First-principles data

r2SCAN predicts that an oxygen vacancy close to the interface between amorphous Al2O3 and (-201) β-Ga2O3 (3.3 Å into the β-Ga2O3 from interface 1, total charge +1, reaction: H in the O vacancy → the vacancy + H on a nearby anion) (remark: one path at one site in one model; the products have a lower arrangement; only H's modes are counted; not checked against measurements) has a zero-point correction to the forward barrier (with hydrogen) of -0.046 eV, a zero-point correction to the forward barrier (with deuterium) of -0.033 eV, a zero-point correction to the reverse barrier (with hydrogen) of -0.181 eV, a zero-point correction to the reverse barrier (with deuterium) of -0.128 eV, a zero-point correction to the reaction energy (with hydrogen) of 0.135 eV and a zero-point correction to the reaction energy (with deuterium) of 0.096 eV.
r2SCAN gives a Si₂O≡Si• centre near the interface of SiO2 on Si0.75Ge0.25(001) pseudomorphically strained to Si (0.7 Å into the Si0.75Ge0.25 from interface 2, total charge 0, reaction: Si-H → bare Si + H in a nearby bond) (remark: one path at one site in one model; only H's modes are counted; the same calculation in HSE06 missed its lab check) a zero-point correction to the forward barrier (with hydrogen) of -0.071 eV, a zero-point correction to the forward barrier (with deuterium) of -0.050 eV, a zero-point correction to the reverse barrier (with hydrogen) of -0.045 eV, a zero-point correction to the reverse barrier (with deuterium) of -0.032 eV, a zero-point correction to the reaction energy (with hydrogen) of -0.026 eV and a zero-point correction to the reaction energy (with deuterium) of -0.018 eV.
r2SCAN gives O vacancy in the vicinity of the a-SiO2/a-HfO2 interface (2.7 Å into the amorphous HfO2 from interface 1, total charge +1, reaction: H in the O vacancy → the vacancy + H on a nearby anion) (remark: one path at one site in one model; only H's modes are counted; not checked against measurements) a zero-point correction to the forward barrier (with hydrogen) of 0.069 eV, a zero-point correction to the forward barrier (with deuterium) of 0.049 eV, a zero-point correction to the reverse barrier (with hydrogen) of -0.044 eV, a zero-point correction to the reverse barrier (with deuterium) of -0.031 eV, a zero-point correction to the reaction energy (with hydrogen) of 0.113 eV and a zero-point correction to the reaction energy (with deuterium) of 0.080 eV.
r2SCAN gives O vacancy in the vicinity of the a-InGaZnO4/a-HfO2 interface (2.0 Å into the amorphous InGaZnO4 from interface 2, total charge +1, reaction: H in the O vacancy → the vacancy + H on a nearby anion) (remark: one path at one site in one model; the reactants have a lower arrangement; only H's modes are counted; not checked against measurements) a zero-point correction to the forward barrier (with hydrogen) of -0.067 eV, a zero-point correction to the forward barrier (with deuterium) of -0.047 eV, a zero-point correction to the reverse barrier (with hydrogen) of -0.201 eV, a zero-point correction to the reverse barrier (with deuterium) of -0.142 eV, a zero-point correction to the reaction energy (with hydrogen) of 0.134 eV and a zero-point correction to the reaction energy (with deuterium) of 0.095 eV.
r2SCAN gives a regular Si-Si bond near the interface of SiO2 on Si(001) (model 3) (1.6 Å into the Si from interface 1, total charge 0, reaction: Si-Si + HF → Si-F + H-Si) (remark: one path at one site in one model; an end point may not be fully relaxed; only H's modes are counted; not checked against measurements) a zero-point correction to the forward barrier (with hydrogen) of -0.148 eV, a zero-point correction to the forward barrier (with deuterium) of -0.105 eV, a zero-point correction to the reverse barrier (with hydrogen) of -0.091 eV, a zero-point correction to the reverse barrier (with deuterium) of -0.064 eV, a zero-point correction to the reaction energy (with hydrogen) of -0.058 eV and a zero-point correction to the reaction energy (with deuterium) of -0.041 eV.
r2SCAN predicts that a C_3≡Si• defect near the interface of SiO2 on the polar faces of 4H-SiC (0.8 Å into the 4H-SiC from interface 1, the Si face, (0001), of 4H-SiC against SiO2, total charge -1, reaction: Si-H + H in a bond of the channel → bare Si + H2) (remark: one path at one site in one model; the bonds that change differ from those named; an end point may not be fully relaxed; more than one step, with one saddle converged; the path dips below its end; the reactants have a lower arrangement; only H's modes are counted; the same calculation in HSE06 missed its lab check) has a zero-point correction to the forward barrier (with hydrogen) of -0.115 eV, a zero-point correction to the forward barrier (with deuterium) of -0.081 eV, a zero-point correction to the reverse barrier (with hydrogen) of 0.032 eV, a zero-point correction to the reverse barrier (with deuterium) of 0.023 eV, a zero-point correction to the reaction energy (with hydrogen) of -0.148 eV and a zero-point correction to the reaction energy (with deuterium) of -0.104 eV.
r2SCAN gives O vacancy in the vicinity of the a-In3GaZn2O8/a-HfO2 interface (6.4 Å into the amorphous In3GaZn2O8 from interface 1, total charge +2, reaction: H in the O vacancy + H on a nearby anion → the vacancy + H2) (remark: one path at one site in one model; an end point may not be fully relaxed; the reactants have a lower arrangement; only H's modes are counted; not checked against measurements) a zero-point correction to the forward barrier (with hydrogen) of -0.124 eV, a zero-point correction to the forward barrier (with deuterium) of -0.088 eV, a zero-point correction to the reverse barrier (with hydrogen) of -0.062 eV, a zero-point correction to the reverse barrier (with deuterium) of -0.044 eV, a zero-point correction to the reaction energy (with hydrogen) of -0.062 eV and a zero-point correction to the reaction energy (with deuterium) of -0.044 eV.
r2SCAN predicts that an interface-adjacent O vacancy in the Al2O3/In0.5Ga0.5As(001) heterostructure with a cation-terminated In0.5Ga0.5As surface (0.1 Å into the In0.5Ga0.5As from interface 1, the upper cation-terminated (001) face of In0.5Ga0.5As against Al2O3, total charge +2, reaction: H in the O vacancy + H on a nearby anion → the vacancy + H2) (remark: one path at one site in one model; the products have a lower arrangement; only H's modes are counted, with one too many at the saddle; not checked against measurements) has a zero-point correction to the forward barrier (with hydrogen) of -0.088 eV, a zero-point correction to the forward barrier (with deuterium) of -0.062 eV, a zero-point correction to the reverse barrier (with hydrogen) of -0.009 eV, a zero-point correction to the reverse barrier (with deuterium) of -0.006 eV, a zero-point correction to the reaction energy (with hydrogen) of -0.080 eV and a zero-point correction to the reaction energy (with deuterium) of -0.056 eV.
r2SCAN gives regular O atom near the a-HfO2/a-InGa3Zn2O8 interface (0.7 Å into the amorphous InGa3Zn2O8 from interface 2, total charge +1, reaction: O-H → H on another O, sought towards the channel's middle) (remark: one path at one site in one model; an end point may not be fully relaxed; the path dips below its end; the products have a lower arrangement; only H's modes are counted, with one too many at the saddle; not checked against measurements) a zero-point correction to the forward barrier (with hydrogen) of -0.028 eV, a zero-point correction to the forward barrier (with deuterium) of -0.020 eV, a zero-point correction to the reverse barrier (with hydrogen) of -0.011 eV, a zero-point correction to the reverse barrier (with deuterium) of -0.007 eV, a zero-point correction to the reaction energy (with hydrogen) of -0.018 eV and a zero-point correction to the reaction energy (with deuterium) of -0.013 eV.
r2SCAN gives near-interface Si dangling bond (back bonds: 2 N, 1 O) in Si2N2O on Si(001) (3.5 Å into the amorphous Si2N2O from interface 1, total charge 0, reaction: Si• + H2 → Si-H + H) (remark: one path at one site in one model; only H's modes are counted; not checked against measurements) a zero-point correction to the forward barrier (with hydrogen) of -0.144 eV, a zero-point correction to the forward barrier (with deuterium) of -0.102 eV, a zero-point correction to the reverse barrier (with hydrogen) of -0.057 eV, a zero-point correction to the reverse barrier (with deuterium) of -0.040 eV, a zero-point correction to the reaction energy (with hydrogen) of -0.087 eV and a zero-point correction to the reaction energy (with deuterium) of -0.061 eV.
r2SCAN predicts that a regular Zn-O bond near the interface of amorphous Al2O3 on amorphous InGaZn4O7 (0.2 Å into the amorphous Al2O3 from interface 1, total charge 0, reaction: Zn-O + H2 → Zn-H + H-O) (remark: one path at one site in one model; only H's modes are counted, with one too many at the saddle; not checked against measurements) has a zero-point correction to the forward barrier (with hydrogen) of 0.053 eV, a zero-point correction to the forward barrier (with deuterium) of 0.038 eV, a zero-point correction to the reverse barrier (with hydrogen) of -0.015 eV, a zero-point correction to the reverse barrier (with deuterium) of -0.011 eV, a zero-point correction to the reaction energy (with hydrogen) of 0.068 eV and a zero-point correction to the reaction energy (with deuterium) of 0.048 eV.
r2SCAN gives an oxygen vacancy close to the interface between amorphous SiO2 and (-201) β-Ga2O3 (1.0 Å into the β-Ga2O3 from interface 1, total charge 0, reaction: the O vacancy + H2 → 2 H on its cations) (remark: one path at one site in one model; only H's modes are counted; not checked against measurements) a zero-point correction to the forward barrier (with hydrogen) of -0.008 eV, a zero-point correction to the forward barrier (with deuterium) of -0.005 eV, a zero-point correction to the reverse barrier (with hydrogen) of -0.057 eV, a zero-point correction to the reverse barrier (with deuterium) of -0.040 eV, a zero-point correction to the reaction energy (with hydrogen) of 0.049 eV and a zero-point correction to the reaction energy (with deuterium) of 0.035 eV.
r2SCAN predicts that Ge_2Si≡Ge• near SiO2 on relaxed Si0.25Ge0.75(001) (0.5 Å into the Si0.25Ge0.75 from interface 2, total charge +1, reaction: Ge-H + H in a bond of the channel → bare Ge + H2) (remark: one path at one site in one model; only H's modes are counted; the same calculation in HSE06 missed its lab check) has a zero-point correction to the forward barrier (with hydrogen) of -0.099 eV, a zero-point correction to the forward barrier (with deuterium) of -0.070 eV, a zero-point correction to the reverse barrier (with hydrogen) of -0.088 eV, a zero-point correction to the reverse barrier (with deuterium) of -0.062 eV, a zero-point correction to the reaction energy (with hydrogen) of -0.011 eV and a zero-point correction to the reaction energy (with deuterium) of -0.008 eV.
r2SCAN+rVV10 gives V_O near the a-HfO2/1L-WSe2 interface (2.5 Å into the amorphous HfO2 from interface 1, total charge +1, reaction: H in the O vacancy → the vacancy + H on a nearby anion) (remark: one path at one site in one model; only H's modes are counted; not checked against measurements) a zero-point correction to the forward barrier (with hydrogen) of -0.047 eV, a zero-point correction to the forward barrier (with deuterium) of -0.033 eV, a zero-point correction to the reverse barrier (with hydrogen) of -0.158 eV, a zero-point correction to the reverse barrier (with deuterium) of -0.112 eV, a zero-point correction to the reaction energy (with hydrogen) of 0.111 eV and a zero-point correction to the reaction energy (with deuterium) of 0.079 eV.
r2SCAN gives the •Ga≡N3 defect near the interface of SiO2 on polar-face GaN (0.7 Å into the GaN from interface 1, the Ga face, (0001), of GaN against SiO2, total charge 0, reaction: among the atoms of Ga• + HCl, a step that breaks O-H and forms Ga-Cl) (remark: one path at one site in one model; a more direct path may be much lower; a doubtful saddle; no saddle lies above both ends; the products have a lower arrangement; only H's modes are counted; not checked against measurements) a zero-point correction to the forward barrier (with hydrogen) of -0.202 eV, a zero-point correction to the forward barrier (with deuterium) of -0.143 eV, a zero-point correction to the reverse barrier (with hydrogen) of 0.000 eV, a zero-point correction to the reverse barrier (with deuterium) of 0.000 eV, a zero-point correction to the reaction energy (with hydrogen) of -0.202 eV and a zero-point correction to the reaction energy (with deuterium) of -0.143 eV.
r2SCAN gives an O vacancy near the interface of GeO2 on Ge(001) (5.1 Å into the amorphous GeO2 from interface 2, total charge 0, reaction: Ge-Ge + H2 → Ge-H + H-Ge) (remark: one path at one site in one model; may include a change elsewhere in the stack; only H's modes are counted; not checked against measurements) a zero-point correction to the forward barrier (with hydrogen) of 0.030 eV, a zero-point correction to the forward barrier (with deuterium) of 0.021 eV, a zero-point correction to the reverse barrier (with hydrogen) of -0.059 eV, a zero-point correction to the reverse barrier (with deuterium) of -0.042 eV, a zero-point correction to the reaction energy (with hydrogen) of 0.089 eV and a zero-point correction to the reaction energy (with deuterium) of 0.063 eV.